DFT results

r2SCAN+rVV10 run on a shorted capacitor of tetragonal (P4mm) KNbO3 (001) between SrO-ended SrNbO3(001) electrodes, 17 cation planes thick, ending in NbO2, cubic perovskite SrNbO3 strained to fit the film, abrupt single-domain model, at the interface that the polarization points away from (remark: not checked against measurements) finished: distance from the film's outermost cations to the electrode's first plane = 2.09 Å, buckling of the electrode's first plane = 0.16 Å, Bader charge of the nearer half of the electrode = 1.98 e/nm², mean Bader charge of the film's outermost O = -1.31 e, greatest height of the film's O beyond its outermost cations = 0.26 Å
r2SCAN+rVV10 run on tetragonal BaTiO3(001) film (space group P4mm) between two short-circuited RuO2-terminated SrRuO3(001) electrodes, 17 cation planes thick, ending in BaO, cubic perovskite SrRuO3 strained to fit the film, abrupt single-domain model, with Pb in place of all the outermost cations at its top interface, polarized toward the top interface, at the interface that the polarization points toward (remark: not checked against measurements) finished: distance from the film's outermost cations to the electrode's first plane = 1.90 Å, buckling of the electrode's first plane = 0.03 Å, Bader charge of the nearer half of the electrode = -1.63 e/nm², mean Bader charge of the film's outermost O = -1.14 e, greatest height of the film's O beyond its outermost cations = -0.08 Å
r2SCAN+rVV10 run on Al(001)/P4mm-BaTiO3(001)/Al(001) junction in short circuit, 17 cation planes thick, ending in BaO, fcc Al strained to fit the film, abrupt single-domain model, at the interface that the polarization points away from (remark: not checked against measurements; an electrode reconstructed) finished: distance from the film's outermost cations to the electrode's first plane = 2.81 Å, buckling of the electrode's first plane = 1.01 Å, Bader charge of the nearer half of the electrode = 3.34 e/nm², mean Bader charge of the film's outermost O = -1.58 e, greatest height of the film's O beyond its outermost cations = 0.52 Å
r2SCAN+rVV10 run on short-circuited Ru(0001)/Pca2_1-Hf0.5Zr0.5O2(111)/Ru(0001) heterostructure, 4 cation planes thick, ordered alloy, hcp Ru strained to fit the film, abrupt single-domain model, polarization counted from cubic fluorite, at the interface that the polarization points toward (remark: not checked against measurements) finished: distance from the film's outermost cations to the electrode's first plane = 2.80 Å, buckling of the electrode's first plane = 0.16 Å, Bader charge of the nearer half of the electrode = -0.80 e/nm², mean Bader charge of the film's outermost O = -1.27 e, greatest height of the film's O beyond its outermost cations = 0.79 Å